Computed values

scandium telluride (Sc2Te3) (C2/c, monoclinic), (0 1 0) slab, d_slab = 6.1 Å by r2SCAN meta-GGA → computed bandgap 1.20 eV